DFT results

r2SCAN meta-GGA predicts that Al4Pd3Ir (R3) has a Drude plasma energy ħΩ_p of 4.18 eV, a root-mean-square Fermi velocity of 4.94 ×10⁵ m/s, a ρλ of 14.6 ×10⁻¹⁶ Ω m², an ωp,min of 3.75 eV, an ωp,max of 4.93 eV and a resistivity–mean free path product along the best axis of 11.1 ×10⁻¹⁶ Ω m².
r2SCAN meta-GGA predicts that AgPtPdFe (P4mm) has a bulk modulus of 162 GPa.
r2SCAN meta-GGA gives Na4NpO4(OH)3·2H2O (P-1) a neptunium electric field gradient (Vzz) of -68.9 ×10²¹ V/m² and an asymmetry parameter of the electric field gradient at Np of 0.47.
r2SCAN+rVV10 predicts that Hg2TeI (Ima2) has an ε2^inter(0.5 eV) of 2.5, an ε2^inter(0.75 eV) of 0.78, an ε2^inter(1 eV) of 0.77, an ε2^inter(1.25 eV) of 0.98, an ε2^inter(1.5 eV) of 1.2 and an ε2^inter(2 eV) of 3.8.
HSE06 hybrid DFT predicts that PbCo(SO4)2 (C2/m) has a largest magnitude of the magnetisation integrated over one Co-centred atomic sphere of 2.65 μ_B.
r2SCAN+rVV10 gives GaCuI2Br2 (C2) a hole effective mass along the a axis of 0.96 m₀, a hole effective mass along [010] of 4.8 m₀ and an effective hole mass along the ab-plane normal of 12 m₀.
r2SCAN meta-GGA gives In4Au4Ba3 (I-43m) a barium electric field gradient (Vzz) of -12.5 ×10²¹ V/m², an asymmetry parameter of the electric field gradient at Ba of 0.00, a magnitude of e²qQ/h at the Ba site of 71.3 MHz, a position of the highest-frequency peak in the barium NQR spectrum of 35.6 MHz, an indium electric field gradient (Vzz) of -0.10 ×10²¹ V/m² and an asymmetry parameter of the electric field gradient at In of 0.00.
r2SCAN+U gives NpNa3Cl6 (R-3) an enthalpy of formation of -2.20 eV/atom.
r2SCAN meta-GGA gives Pd3AgZn4 (Pmmm) a silver electric field gradient (Vzz) of -1.30 ×10²¹ V/m² and an asymmetry parameter of the electric field gradient at Ag of 0.40.
r2SCAN+rVV10 shifted to the HSE06 gap predicts that LaNaCsCl5 (C2/c) has a photon energy at which the direct absorption coefficient reaches 1 μm⁻¹ of 6.41 eV, a calculated blueshift of the absorption onset from the bandgap of 0.08 eV, a photon energy at which the direct absorption coefficient reaches 10 μm⁻¹ of 6.55 eV, a direct-transition absorption coefficient α(589 nm) of 0.00 per μm and a photovoltaic efficiency limit of a 0.5 μm film from direct optical transitions of 0.0 %.
r2SCAN meta-GGA gives SnAg2Pd3 (Cmmm) a Pd-4d N(EF) per eV per Pd atom of 0.17, an Ag-4d N(EF) per eV per Ag atom of 0.050, a Sn-5s N(EF) per eV per Sn atom of 0.10 and a Sn-5p N(EF) per eV per Sn atom of 0.37.
r2SCAN meta-GGA predicts that SnV4C2As (P-6m2) has a N(EF) of 0.52 per eV per atom.
r2SCAN meta-GGA predicts that NpCeN3 (Pnma) has a per-atom electron population of the occupied Ce(5d) states of 1.4, a DOS-weighted average of E − EF over occupied Ce 5d states of -3.53 eV, a per-atom electron population of the occupied Ce(4f) states of 1.1, a DOS-weighted average of E − EF over occupied Ce 4f states of -0.64 eV, a per-atom electron population of the occupied Np(6d) states of 1.8 and a DOS-weighted average of E − EF over occupied Np 6d states of -4.14 eV.
r2SCAN meta-GGA predicts that Ni4ScLa (F-43m) has a free-carrier plasma energy without interband screening of 2.65 eV, a lowest plasmon frequency of 10.54 eV, a −ε′/ε″ (633 nm) of 0.17, an opaque-surface solar absorptance α_sol of 37 %, a visible light transmittance of a 10 nm film of 18 % and a mean imaginary part of the interband dielectric function from 800 to 2500 nm of 56.
r2SCAN meta-GGA predicts that Ir3AcBa4O12 (C2/m) has an enthalpy of formation of -2.16 eV/atom.
r2SCAN+rVV10 gives SeF4 (P212121) a linear pressure coefficient of Eg of 25.8 meV/GPa, a calculated band-gap deformation potential dE_g/d ln V of -0.32 eV, a calculated direct band gap deformation potential ∂Eg,dir/∂ln V of -0.47 eV and a K of 12.5 GPa.